Crystal & Symmetry & System & Method & Remark & Result \\
\hline
NaCl-type thulium nitride & - & - & DFT-LDA & - & density of electronic states g(E) within roughly 0.2 eV on either side of the Fermi level 3.785 states/eV per atom; mean carrier speed at the Fermi energy 0.563 10⁵ m/s; DOS spin polarization near EF -98.18 %; largest local magnetic moment (spin contribution) 1.758 Bohr magnetons \\
CoNiSi4 & P4/mmm, #123 & +1% biaxial strain in the (001) plane & GGA-PBE & - & density of electronic states g(E) within roughly 0.2 eV on either side of the Fermi level 0.181 states/eV per atom \\
LiAg & Pm-3m, #221 & on the lattice of ScAg & WC & - & density of electronic states g(E) within roughly 0.2 eV on either side of the Fermi level 0.297 states/eV per atom; mean carrier speed at the Fermi energy 10.09 10⁵ m/s \\
In2GaSe2S2 & P3m1, #156 & at 2 GPa & rSCAN & - & density of electronic states g(E) within roughly 0.2 eV on either side of the Fermi level 0.444 states/eV per atom \\
ZnSn3S4 & R-3m, #166 & - & GGA-PBEsol & - & density of electronic states g(E) within roughly 0.2 eV on either side of the Fermi level 0.048 states/eV per atom \\
WFeZn2 & P4/mmm, #123 & on the lattice of CrFeZn2 & WC & - & density of electronic states g(E) within roughly 0.2 eV on either side of the Fermi level 0.796 states/eV per atom; mean carrier speed at the Fermi energy 3.498 10⁵ m/s; DOS spin polarization near EF -28.67 %; largest local magnetic moment (spin contribution) 1.990 Bohr magnetons \\
CoNiSnSi & P4mm & -1% biaxial strain in the (001) plane & DFT-LDA & doubtful & density of electronic states g(E) within roughly 0.2 eV on either side of the Fermi level 0.526 states/eV per atom; average in-plane stress (tensile positive) -1.094 GPa \\
Co2SiGe & P4/mmm & - & vdW-DF2 & - & density of electronic states g(E) within roughly 0.2 eV on either side of the Fermi level 0.763 states/eV per atom; mean carrier speed at the Fermi energy 2.964 10⁵ m/s; DOS spin polarization near EF -52.45 %; largest local magnetic moment (spin contribution) 0.659 Bohr magnetons \\
TaNb3C2N2 & Pmm2, #25 & -2.25% biaxial strain in the (100) plane, other dimensions held & GGA-PBEsol & doubtful: the k-mesh, or the interpolation on it, may be too coarse & density of electronic states g(E) within roughly 0.2 eV on either side of the Fermi level 0.429 states/eV per atom \\
TiTaGe2 & Cmmm, #65 & - & revPBE & - & density of electronic states g(E) within roughly 0.2 eV on either side of the Fermi level 0.501 states/eV per atom; mean carrier speed at the Fermi energy 4.470 10⁵ m/s \\
PbSiGe2 & P3m1 & - & rSCAN & - & density of electronic states g(E) within roughly 0.2 eV on either side of the Fermi level 0.091 states/eV per atom \\
PbGeCTe & - & freestanding sheet, -2% biaxial strain in its plane & rSCAN & doubtful & density of electronic states g(E) within roughly 0.2 eV on either side of the Fermi level 0.212 states/eV per atom \\
Ru3Ir & Pmm2 & - & DFT-LDA & - & density of electronic states g(E) within roughly 0.2 eV on either side of the Fermi level 0.796 states/eV per atom \\
AgCu & P4/mmm, #123 & -3% uniaxial strain along [001] & r²SCAN & - & density of electronic states g(E) within roughly 0.2 eV on either side of the Fermi level 0.282 states/eV per atom; mean carrier speed at the Fermi energy 10.71 10⁵ m/s \\
PtPdNi2Si4 & Pm, #6 & +1.6% biaxial strain in the (001) plane & GGA-PBEsol & - & density of electronic states g(E) within roughly 0.2 eV on either side of the Fermi level 0.254 states/eV per atom; E_strain 5.971 meV/atom; average in-plane stress (tensile positive) 4.283 GPa \\
CoAu2AgSn4 & P2/m, #10 & - & DFT-LDA & - & density of electronic states g(E) within roughly 0.2 eV on either side of the Fermi level 0.575 states/eV per atom; largest local magnetic moment (spin contribution) 0.001 Bohr magnetons \\